Computed values

With LDA, we obtain for Sn substituting for Fe in Rb3FeO3 [C2/m] (1 in 6) a computed energy separation between the highest filled and lowest empty states of 0.302 eV.

With GW (G0W0@r2SCAN), we obtain for a Br atom occupying an O lattice site (site 3 of 3) in beta-Li3PO4 [Pmn2_1] (on 1 of 16 sublattice sites) a computed energy separation between the highest filled and lowest empty states of 3.577 eV.

With HSE06, we obtain for a Ge atom occupying an Al lattice site (next to 3 P and 1 Sb) in Al5PAsSb3 [R3m] (on 1 of 20 sublattice sites) a computed energy separation between the highest filled and lowest empty states of 0.000 eV.

With LC-ωPBE, we obtain for a neutral native Li interstitial in Li3As [P6_3/mmc] (24-atom host supercell) a computed energy separation between the highest filled and lowest empty states of 0.000 eV.

With DD-RSH-CAM, we obtain for a neutral C-site vacancy (next to 2 C) in C3Se2Cl4 [P2_1/m] (36-atom host supercell) a computed energy separation between the highest filled and lowest empty states of 2.044 eV, a net spin magnetic moment per cell of 0.000 Bohr magnetons and a highest spin magnetic moment among all atomic sites of 0.522 Bohr magnetons.

Calculations on a Fe atom occupying an Al lattice site in chalcopyrite CuAlS2 [I-42d] (on 1 of 8 sublattice sites) with DD-RSH-CAM yield a computed energy separation between the highest filled and lowest empty states of 2.741 eV, a net spin magnetic moment per cell of 5 Bohr magnetons and a highest spin magnetic moment among all atomic sites of 4.175 Bohr magnetons.

With DD-PBE0, we obtain for a neutral Te vacancy (site 1 of 2) in Pb7Se4Te3 [Immm] (28-atom cell) a computed energy separation between the highest filled and lowest empty states of 0.136 eV.

Calculations on a Pb atom occupying a Sn lattice site in HfZr2SnSe8 [P-3m1] (on 1 of 4 sublattice sites) with LDA yield a computed energy separation between the highest filled and lowest empty states of 0.000 eV.

Calculations on Ba3LaRu2O9 [P63/mmc] with vdW-DF yield a computed energy separation between the highest filled and lowest empty states of 0.000 eV.

With LDA, we obtain for a Cl atom occupying a C lattice site (site 3 of 4) in 8H-SiC (3.12% Cl-doped) a computed energy separation between the highest filled and lowest empty states of 0.000 eV.

Calculations on Ge substituting for In (site 3 of 3) in In3GaAs4 [P-4m2] (1 in 12) with HSE06 yield a computed energy separation between the highest filled and lowest empty states of 0.000 eV.

Calculations on a neutral F-site vacancy (site 3 of 3) in CrF5 [C2/c] (36-atom host supercell) with HSE06 yield a computed energy separation between the highest filled and lowest empty states of 1.823 eV, a net spin magnetic moment per cell of 7 Bohr magnetons and a highest spin magnetic moment among all atomic sites of 1.655 Bohr magnetons.

With HSE06, we obtain for a neutral Si-site vacancy in MgZn3Si2O8 [C2] (28-atom host supercell) a computed energy separation between the highest filled and lowest empty states of 2.629 eV, a net spin magnetic moment per cell of 4 Bohr magnetons and a highest spin magnetic moment among all atomic sites of 0.749 Bohr magnetons.

With DSH, we obtain for an Ag atom occupying a Cu lattice site in CuWO3F2 [P2_1/m] (on 1 of 4 sublattice sites) a computed energy separation between the highest filled and lowest empty states of 4.128 eV, a net spin magnetic moment per cell of 4 Bohr magnetons and a highest spin magnetic moment among all atomic sites of 0.906 Bohr magnetons.

With r²SCAN, we obtain for a Cl atom occupying a N lattice site in AgBC4N4 [P-43m] (on 1 of 16 sublattice sites) a computed energy separation between the highest filled and lowest empty states of 1.389 eV.

With HSE06, we obtain for a neutral N-site vacancy (site 6 of 7) in Al8N7P [Cm] (32-atom host supercell) a computed energy separation between the highest filled and lowest empty states of 0.250 eV, a net spin magnetic moment per cell of 1 Bohr magnetons and a highest spin magnetic moment among all atomic sites of 0.090 Bohr magnetons.

Calculations on a P atom occupying a Mg lattice site in antifluorite Mg2Ge [Fm-3m] (on 1 of 16 sublattice sites) with HSE12s yield a computed energy separation between the highest filled and lowest empty states of 0.000 eV.

Calculations on a neutral Se-site vacancy in a sheet of HfSeHBr (36-atom host supercell) with EV93 yield a computed energy separation between the highest filled and lowest empty states of 1.080 eV.

Calculations on an Au atom occupying an Al lattice site in rhombohedral BiAlO3 [R3c] (on 1 of 8 sublattice sites) with DD-RSH-CAM yield a computed energy separation between the highest filled and lowest empty states of 3.523 eV, a net spin magnetic moment per cell of 2 Bohr magnetons and a highest spin magnetic moment among all atomic sites of 1.012 Bohr magnetons.

Calculations on Si substituting for Al (next to 2 As and 2 P) in InAl3P2As2 [P-4m2] (1 in 12) with HSE06 yield a computed energy separation between the highest filled and lowest empty states of 0.000 eV.

With AM05, we obtain for As substituting for Pd in pyrite-type PdN2 [Pa-3] (1 in 16) a computed energy separation between the highest filled and lowest empty states of 0.000 eV.

With PBEsol, we obtain for CdHg2Te3 [Pmm2] a computed energy separation between the highest filled and lowest empty states of 0.000 eV.

Calculations on a Te atom occupying a Mg lattice site (site 2 of 2) in Mg3V2O8 [Cmce] (on 1 of 6 sublattice sites) with r²SCAN yield a computed energy separation between the highest filled and lowest empty states of 0.485 eV.

With SCAN, we obtain for a neutral O-site vacancy (next to 3 Si) in ZrSi3O8 [Cmmm] (24-atom host supercell) a computed energy separation between the highest filled and lowest empty states of 1.517 eV.

Calculations on PtPdTe2Se2 [Pc] with r²SCAN yield a computed energy separation between the highest filled and lowest empty states of 0.000 eV.

With PBEsol, we obtain for Cl substituting for S (site 1 of 2) in InPS2Se2 [P1] (1 in 12) a computed energy separation between the highest filled and lowest empty states of 0.360 eV.

Calculations on a neutral H interstitial defect in MoSTe [P3m1] (36-atom host supercell) with HSE06 yield a computed energy separation between the highest filled and lowest empty states of 0.000 eV, a net spin magnetic moment per cell of 1 Bohr magnetons and a highest spin magnetic moment among all atomic sites of 0.579 Bohr magnetons.

With DD-RSH-CAM, we obtain for a neutral Zn vacancy (site 5 of 7) in MgZn7O8 [Cm] (32-atom cell) a computed energy separation between the highest filled and lowest empty states of 1.725 eV, a net spin magnetic moment per cell of 2 Bohr magnetons and a highest spin magnetic moment among all atomic sites of 0.688 Bohr magnetons.

Calculations on a Si atom occupying a Ge lattice site in GeAs2Te4 [R-3m] (on 1 of 4 sublattice sites) with LDA yield a computed energy separation between the highest filled and lowest empty states of 0.189 eV.

With PBEsol+SOC, we obtain for Cr substituting for Ni in 2H-BaNiO3 [P63/mmc] (1 in 6) a computed energy separation between the highest filled and lowest empty states of 0.130 eV.

With TPSS, we obtain for a Pb atom occupying an Au lattice site in Ag3AuSe2 [I4_132] (on 1 of 4 sublattice sites) a computed energy separation between the highest filled and lowest empty states of 0.000 eV.

Calculations on Sc2Cu2Hf2AsS7 [Pmc2_1] (two widely spaced dopants) with LDA yield a computed energy separation between the highest filled and lowest empty states of 0.000 eV.